Calculated properties

crystal  symmetry  system  theory  remark  result
tetragonal Cs<sub>2</sub>VF<sub>4</sub>(001)  I4/mmm  21.9 Å film  vdW-DF-C09  not the ground state  net moment 0.4 μB/atom
tetragonal yttrium tetraboride  P4/mbm  Ca dopant on an Y site (Ca<sub>Y</sub>), 1 in 8  optB88-vdW  doubtful: it includes the strain energy of another functional's geometry  substitution energy 0.9 eV
orthorhombic Sr<sub>2</sub>PbGe<sub>2</sub>(100)  Cmmm  6.0 Å film  v2-sregTM  -  density of states within about 0.2 eV of the Fermi level 0.861 states/eV per atom
NiAgAl3  R3m  neutral Ni-on-Al antisite (next to 3 Ni), 35-atom cell, from the pure elements  DFT-HSE06  doubtful: it includes the strain energy of another functional's geometry  defect formation energy 0.0 eV
PdCu5  Cmmm  Ag substituting for Cu (site 1 of 3), 1 in 30  DFT-r2SCAN  -  density of states within about 0.4 eV of the Fermi level 0.293 states/eV per atom
orthorhombic ordered ZnS<sub>0.2</sub>Te<sub>0.8</sub>(100)  Imm2  6.3 Å film  DFT-HSE06  -  surface energy 0.3 J/m2
triclinic La<sub>3</sub>AuS<sub>6</sub>  P-1  -  DFT-PBEsol  -  lowest optical phonon at the zone centre (negative if imaginary) 35.89 cm⁻¹
cubic MgScGa(110)  F-43m  6.8 Å film  TM  -  work function 4.0 eV
monoclinic Ti<sub>2</sub>Nb<sub>3</sub>N<sub>5</sub>  C2/m  -  DFT-r2SCAN  -  volume 10 Å³/atom
rhombohedral CdGaAsS  R3m  -  DFT-HSE06  -  lattice constant a 4.062 Å; lattice constant c 20.22 Å; density 4.984 g/cm³; mean distance to the nearest neighbour 2.424 Å; mean distance from Ga to its 4 nearest neighbours 2.435 Å
CuIn2PSe2  I-4m2  (100) surface, 10.3 Å film  DFT-r2SCAN  -  mean distance to the nearest neighbour 2.466 Å; distance between the film's outermost nuclei 8.774 Å; shortest distance between two atoms 2.344 Å
polar orthorhombic zirconium dioxide  -  Y dopant on a Zr site (Y<sub>Zr</sub>), 1 in 8  WC  doubtful: it includes the strain energy of another functional's geometry  substitution energy 2.2 eV
tetragonal Nb<sub>2</sub>RuSi<sub>2</sub>  P4/mbm  -  DFT-PBEsol  -  energy of formation -0.7 eV/atom
orthorhombic Rb<sub>2</sub>LiAs  Cmcm  -  PET-MAD-S 1.6+D3(BJ) (machine-learned potential)  -  volume 33 Å³/atom
HfGeO4  I41/amd  (110) surface, 11.8 Å film  HSE12s  -  ionization energy 9.3 eV
YFeC  P42/mmc  Mn substituting for Fe, 1 in 8  DFT-r2SCAN  doubtful: the cells may be in different spin or electronic states, so their differences needn't come from the stated change  density of states within about 0.4 eV of the Fermi level 0.506 states/eV per atom; spin polarisation near the Fermi level -38.98 %; net spin moment of the cell 13.51 μB; largest spin moment on one atom 2.953 μB